{"compound": "amorphous InGaZnO4 (cooled at 3 K/ps)", "system": "O atom (bonded to 2 In, 1 Ga and 1 Zn; 3.61 Å from the defect) at interstitial H (charge -1; as a hydroxyl; nearest metals Ga at 2.2 Å, In at 2.5 Å, Zn at 2.6 Å, Ga at 2.7 Å and Ga at 2.8 Å)", "method": "HSE06 on r2SCAN geometries", "remark": "such values missed their lab check; a learned potential made the glass; it may ionize in a larger cell; metals trap two of the electrons, and in HSE06 such forms are almost never as stable as charge +1; includes a lasting rearrangement of the glass", "oxygen-17 quadrupolar coupling C_Q [MHz]": -4.02}